First-principles data

DFT (LDA) gives CdI2-type hafnium(IV) selenide a volume per atom of 23.4 Å³/atom.
r2SCAN+rVV10 predicts that GeSb4Se7 (space group P-3m1) has a volume per atom of 26.2 Å³/atom.